DFT results

| Compound | System | Functional | Remark | Al 2p3/2 core-level binding energy (CLBE, from the surface's pre-adsorption vacuum level, aligned to one measured peak) [eV] |
|---|---|---|---|---|
| bare, unpassivated (101̄0) AlN | surface Al atom (bonded to 3 N, and to C of the adsorbate; level with the adsorbate-free surface's top heavy atom) beside reacted AlMe3 (split into C2H6Al (on Al and N) and CH3 (on Al)), θ = 1.08 nm⁻² | r²SCAN ΔSCF on r²SCAN+rVV10 geometries | its lab check passed, but had no case like this; its calibration, in a metal, may not carry over; other products may be lower | 78.31 |